When decomposition of adsorbed Ru(C₂H₅)(CO) to adsorbed Ru(CO) and adsorbed C₂H₅ on the Ru(101̄5) surface is calculated with rev-vdW-DF2 (remark: this method missed its lab check), the intrinsic activation energy of the surface step, from the adsorbed reactant is 0.32 eV.
When the reaction MoCp(CO)2* → Mo(CO)2* + (Cp)* on Mo(111) is calculated with optB88-vdW//rev-vdW-DF2 (remark: the same calculation in rev-vdW-DF2 missed its lab check; DFT didn't follow the whole path), the intrinsic activation energy of the surface step, from the adsorbed reactant is 1.18 eV.